Simulation summary

SiH₃SiHSiH₃ on NbSi₂(101̄2) with Si termination and an Br precoverage of 6.5 per nm², 1.53 nm² cell; r2SCAN+rVV10//rev-vdW-DF2 (remark: the same calculation in rev-vdW-DF2 missed its lab check on clean surfaces; the surface itself rearranges; the layer rearranges into a higher form than its reference, and a lower one may exist; an adsorbed state may be short-lived); ΔE_form (ref. SiH₄(g) and H₂(g)): 0.13 eV; adsorption energy difference from the bare surface (positive if weaker): 1.84 eV
amorphous gallium-zinc oxide (5:1 Ga:Zn), Ga atom (bonded to 4 O; to 5 O without the defect; 3.11 Å from the defect) at an O vacancy with one H 2.8 Å away (charge -1; as H on metal; the missing O was bonded to 3 Ga; the metals nearest to the vacant site are Ga at 1.5 Å, Ga at 1.6 Å, Ga at 2.3 Å, Ga at 2.9 Å and Ga at 3.1 Å); r2SCAN meta-GGA (remark: such values missed their lab check; a learned potential made the glass; metals trap two of the electrons); ⁷¹Ga C_Q: -20.5 MHz; quadrupolar asymmetry: 0.81
fluorinated anatase TiO2(101), with 5.2 terminal F and 5.2 bridging F per nm², after adsorbing 5.2 HF per nm², removal of one surface atom as H2O(g), 1.16 nm² cell; RPBE//r2SCAN+rVV10 (remark: not checked against measurements; a rebuilt layer, which a real surface needn't reach; an upper bound); energy required for removal at the least strongly held site found, any ligands being taken from the surface: 1.22 eV
a-InGaZnO₄ slab with a surface OH concentration of 6.9 per nm², reaction O-H* + W(NtBu)2(NMe2)2 → O-W(NtBu)2(NMe2)* + HNMe2 (first ligand exchange), 1.16 nm² cell; rev-vdW-DF2//r2SCAN+rVV10 (remark: not checked against measurements; one patch of a glass that a learned potential made); ΔE_ads of the pre-reaction complex (negative when bound): -1.13 eV; reaction energy from separated reactants to separated products: -1.06 eV; reaction energy from separated reactants to separated products at the most favorable site found: -1.35 eV; energy of the adsorbed products relative to the separated reactants, prior to desorption: -1.66 eV; ΔE for desorption of the volatile product: 0.59 eV
pristine α-Al₂O₃(0001), C atom (in C5HF6O2; bonded to 3 F and C; one of 2 alike) of reacted hexafluoroacetylacetone (enol) (split into C5HF6O2 (on Al) and H (on O)), coverage 0.73 per nm²; r2SCAN ΔSCF on r2SCAN+rVV10 geometries (remark: not checked against measurements; other products may be lower; less sure, as electrons probably drifted into a level that the hole pulls down); core-level C 1s binding-energy shift relative to C bonded to 3 F and C in gaseous Hhfac, a mean over 2 such atoms: -0.89 eV; final-state (screening) part of the C 1s shift (relative to C bonded to 3 F and C in gaseous Hhfac, a mean over 2 such atoms): -0.92 eV
bond-breaking step RuOF₄* → RuOF₃* + fluorine adatom on ruthenium (0001) with a preadsorbed CH₃ density of 5.9 nm⁻², 1.02 nm² cell; rev-vdW-DF2 (remark: this method missed its lab check on clean surfaces' barriers; the saddle has no imaginary mode on a rigid slab); forward activation barrier from the adsorbed reactant: 0.39 eV; coverage-induced shift of the transition-state energy from its clean-surface value, both relative to the gas phase: 0.42 eV
substitutional germanium (Ge_Hf) near the interface in an amorphous HfO₂-on-InGaZn₄O₇ stack, both layers amorphous, 1.1 Å into the amorphous HfO2 from interface 1, at a site bonded to 5 O; HSE06 hybrid DFT (remark: one site in one model; includes a wider rearrangement of the stack; involves a charge at which the stack's own anions bond to each other; this method missed its lab check); (+2/0) charge transition level above the VBM of amorphous InGaZn₄O₇: 1.19 eV; depth of the (+2/0) defect level below the conduction band edge of amorphous InGaZn₄O₇: 1.28 eV; (+2/0) charge transition level above the VBM of amorphous HfO₂: 0.93 eV; depth of the (+2/0) defect level below the conduction band edge of amorphous HfO₂: 4.62 eV
clean Ge(001)-(2×1) apart from the reaction site, reaction PH* → P* + H* (decomposition of an adsorbed fragment; the group's H moves to a surface Ge atom that is bonded to its site) bridging neighbouring atoms of two dimers in one row (Ge and Ge), 2.56 nm² cell; rev-vdW-DF2//r2SCAN+rVV10 (remark: not checked against measurements; other bonds change too; the surface rearranged as it relaxed); reaction energy (ΔE_rxn): 0.34 eV
Si0.5Ge0.5(100)-(2×1), with one H on each dimer atom, etch step (*Ge)2(*SiH)Ge• + CF3I(g) → (*Ge)2(*SiH)GeI + CF3(g) (the dangling bond taking I from CF3I), 1.22 nm² cell; r2SCAN+rVV10 (remark: one random arrangement of the alloy); zero-point energy correction to the adsorption energy prior to reaction: 0.01 eV; zero-point energy correction to the reaction energy from separated reactants to separated products: -0.03 eV
wurtzite GaN, Ca_Ga–As_N pair, charge 0, spin 1/2, about C3v symmetry, nucleus: N with 4 Ga at 1.94 to 1.97 Å, 3.18 Å from the atom with the most spin, mean of 3 alike; HSE06 hybrid DFT; PAW-sphere p spin population of the atom: 0.041 electrons
the reaction SiH3Cl* → SiH3* + Cl* on Si-terminated C54-TiSi2(111) precovered with 10.3 CH3 per nm², 1.36 nm² cell; rev-vdW-DF2 (remark: the layer has a lower arrangement that the search missed; the surface itself rearranges; counts from the reactant's rearranged layer; the top may be too high, as its layer is in a higher form than the reactant's; may include a further rebuilding of the surface; the barrier may be too low, as DFT didn't follow the whole path); dTS(Si-Cl), breaking bond: 2.89 angstrom; transition-state imaginary-mode wavenumber with immobile slab atoms, sign dropped: 83 cm⁻¹; q_Bader(ads) at the TS: -0.74 e; zero-point energy contribution to the forward activation barrier: -0.02 eV
gaseous Cr(acac)3, name: tris(acetylacetonato)chromium; G0W0@ωB97X-D3(BJ)//ωB97X-D3(BJ) (remark: not checked against measurements); ionization energy of occupied level 19, counted from the highest, degenerate levels grouped: 14.0 eV; ionization energy of occupied level 20, counted from the highest, degenerate levels grouped: 14.1 eV; ionization energy of occupied level 21, counted from the highest, degenerate levels grouped: 14.3 eV; ionization energy of occupied level 22, counted from the highest, degenerate levels grouped: 14.8 eV; ionization energy of occupied level 23, counted from the highest, degenerate levels grouped: 14.9 eV; ionization energy of occupied level 24, counted from the highest, degenerate levels grouped: 15.0 eV
low quartz (SiO₂), Cuᵢ–Ge_Si pair, charge +2, spin 1/2, about C1 symmetry, nucleus: O with 2 Si at 1.68 to 1.69 Å and 1 Cu at 1.90 Å, 1.9 Å from the atom with the most spin; PBEsol on HSE06 geometries; ¹⁷O hyperfine coupling (Axx + Ayy + Azz)/3: -23.9 MHz; anisotropic part b of the ¹⁷O hyperfine interaction (A∥ = a_iso + 2b): -12.8 MHz; CQ(¹⁷O): 5.48 MHz; atomic spin population (Voronoi partitioning): 0.072 electrons
monoclinic HfO₂ (P2₁/c), Si_Hf–Mg_Hf pair, charge -1, spin 1/2, about C1 symmetry, nucleus: Si with 5 O at 1.67 to 1.84 Å, part of the defect, 1.72 Å from the atom with the most spin; HSE06 hybrid DFT (remark: this charge is never the stable one); atomic spin population (Voronoi partitioning): -0.004 electrons; s-orbital spin population in the atom's PAW sphere: -0.003 electrons; PAW-sphere p spin population of the atom: -0.004 electrons; d-projected spin magnetization within the atom's PAW sphere: 0.001 electrons
amorphous indium-gallium oxide (3:1 In:Ga), O atom (bonded to 2 In and 1 Ga; 3.52 Å from the defect) at an O vacancy holding two H (charge +2; as one H on metal and a hydroxyl; the missing O was bonded to 2 In and 2 Ga; nearest metals Ga at 1.8 Å, In at 2.4 Å, Ga at 2.4 Å, In at 2.4 Å and Ga at 3.4 Å); r2SCAN meta-GGA (remark: such values missed their lab check; a learned potential made the glass); nuclear quadrupole coupling constant C_Q of ¹⁷O: 5.40 MHz; quadrupolar asymmetry: 0.27
gaseous AsH(NEtMe)2, name: bis(ethylmethylamino)arsine; ωB97M-V//ωB97X-D3(BJ); cation energy change on optimisation from the neutral molecule's geometry: -0.48 eV